Simulation summary

Formula	Space group	Theory	Remark	Theoretical minimum direct energy gap [eV]
monoclinic Ge1 Ho2 Mg1 O6	P2_1/c	HSE06	4f levels left out	6.71
monoclinic Gd1 Na1 O16 Sn12 Sr2	Pm	HSE06	-	2.34